Computed values

Q: What does HSE06 give for Pd interstitial within a freestanding 2H-MoSe$_{2}$ monolayer (remark: the same atoms are lower as another defect; such sites, shapes and spins missed their lab check)?
A: The Bader charge of the Pd atom (charge -2) is -0.18 e.

Task: estimate the r²SCAN result for interstitial Pd in MgAl2O4 spinel (Fd-3m).
Answer: Bader charge of the Pd atom (defect charge +3) 1.21 e, Bader charge of the Pd atom (defect charge +2) 0.90 e, Bader charge of the Pd atom (defect charge +1) 0.40 e, Bader charge of the Pd atom (defect charge 0) -0.26 e and Bader charge of the Pd atom (defect charge -2) -1.45 e

Task: estimate the r²SCAN result for Pd replacing Al in ordered In$_{0.125}$Al$_{0.875}$N (Cm) (chemically ordered alloy, 2a site, 4 N neighbors, mean bond length 1.91 Å).
Answer: Bader charge of the Pd atom (defect charge +2) 0.96 e, Bader charge of the Pd atom (defect charge +1) 0.85 e, Bader charge of the Pd atom (defect charge 0) 0.73 e, Bader charge of the Pd atom (defect charge -1) 0.52 e, Bader charge of the Pd atom (defect charge -2) 0.20 e and Bader charge of the Pd atom (defect charge -3) -0.32 e

Task: estimate the r²SCAN result for Pd replacing Ti in rhombohedral BaTiO$_{3}$ (remark: this charge state isn't settled).
Answer: Bader charge of the Pd atom (defect charge +2) 1.51 e